Calculated properties

## Cu₂ZnGeO₄ in I-42d, elements: metals
HSE06 hybrid DFT results
lowest E_f (antisite pair): 1.81 eV

## NaDyO₂ in I4₁/amd
r2SCANh results
mass per unit volume: 6.73 g cm⁻³
E_compound − E_competing phases: -121 meV atom⁻¹

## SrNdGaO4 in Cmcm
HSE06 hybrid DFT results
remark: 4f levels left out
calculated electronic band gap: 4.83 eV

## (CO₂)₅(BCl₃) in R3
r2SCAN+rVV10 results
net magnetization: 0.00 μB/atom

## TaV₂Sn₂C₂ in R-3m
DFT (PBEsol) results
net magnetization: 0.00 μB/atom

## NdCuZn in Pnma
r2SCAN meta-GGA results
volume per atom: 19.8 Å^3/atom

## Li₃Ti₃Mo₄Si₄N₁₆ in P2/m
r2SCAN meta-GGA results
net magnetization: 0.00 μB/atom

## PtRhO₂ in R-3m, (10-14)-oriented surface, slab: large
r2SCAN meta-GGA results
ΔE_ads(H₂O) at the r²SCAN level: -0.60 eV
ΔE_ads(NH₃) at the r²SCAN level: -1.19 eV
r2SCAN adsorption energy difference (H₂O minus NH₃): 0.59 eV

## Ti₂NbSi₆ in P6₂22
r2SCAN meta-GGA results
mass per unit volume: 4.65 g cm⁻³
E_compound − E_competing phases: 12 meV atom⁻¹
cohesive energy of the solid: 5.40 eV/atom
Fermi-level density of states: 0.25 per eV per atom

## YAgPd6O8 in Pm-3
HSE06 hybrid DFT results
calculated direct band gap: 0.52 eV
calculated band gap with SOC: 0.44 eV

## BaPd2P2 in P4/mmm
r2SCAN meta-GGA results
volume per atom: 20.9 Å^3/atom

## Rb3BiO3 in P213
HSE06 hybrid DFT results
calculated electronic band gap: 4.31 eV

## Cu7HgTeI7 in R3m, interstitial H
r2SCAN, against HSE06's band edges results
formation energy of H_i⁺ at the VBM: 1.10 eV

## LiSc₆RuI₁₂ in R-3
r2SCAN+rVV10 results
E_form: -1.29 eV/atom

## Sr5Ge2Te2 in Cmce
r2SCANh results
calculated electronic band gap: 1.51 eV

## CaSe (calcium selenide) in P6₃/mmc
r2SCAN meta-GGA results
modulus of rigidity (G): 31 GPa
elastic modulus: 77 GPa